First-principles data

[r²SCAN] BaPtO3 (space group P63mc, #186): C44 = 10.55 GPa, Poisson's ratio νH in the Hill approximation = 0.329
[DFT-LDA] Ni5Cu (space group P4/mmm), (101) surface, 4.8 Å film: density of states N(E) averaged over approximately EF ± 0.2 eV = 1.862 states/eV per atom, spin polarization near the Fermi level = -78.97 %, maximum local spin moment = 0.725 μ_B
[GGA-PBEsol] (001) TaW3Si8 surface (space group C2/m, #12), 4.0 Å thick layer: surface energy per unit area = 2.54 J m-2
[r²SCAN] CrMnAl (space group I4mm, #107), substitutional vanadium impurity at the Cr site, on 1 of 9 sublattice sites: unit-cell parameter a = 2.855 Å, c-axis lattice parameter = 8.736 Å, mean distance between the dopant and its 13 nearest neighbours = 2.619 Å, volumetric strain based on volume per atom = 0.775 %
[GGA-PBEsol] (010) Pt2NiCuAl6 surface (space group Cm, #8), 4.1 Å thick layer: E_vac − EF = 4.67 eV
[GGA-PBEsol] SrGeSe3 (space group C2/m), (001) surface, 4.7 Å film: EA = 3.66 eV
[GGA-PBEsol] Ti2Pt2Cu2InAl (space group P-4m2, #115), Nb_Ti defect (14-fold site), on 1 of 8 sublattice sites: substitutional energy = 0.81 eV
[PET-OMat-S (machine-learned potential)] Cs2AgAs (space group Cmcm, #63), neutral Cu_i defect, 32-atom host supercell, chemical potentials taken from the elemental phases: formation energy E_f = 1.67 eV
[GGA-PBEsol] VPd7 (space group I4/mmm, #139): atomic volume = 14.3 Å3/atom
[r2SCAN+D3(BJ)] TaNbW4 (space group P-3m1), (11-20) surface, 9.0 Å film: surface energy per unit area = 3.66 J m-2
[HSEsol] (100) TaIrZn2 surface (space group I-4m2, #119), 10.4 Å thick layer (remark: doubtful: it includes the strain energy of another functional's geometry): surface energy per unit area = 2.31 J m-2
[GGA-PBEsol] Cd2ZnHg3S3Se3 (space group Cm): mixing energy relative to Cd2Hg4S3Se3 and Cd2Zn4S3Se3 in the Cm structure = 12.24 meV/atom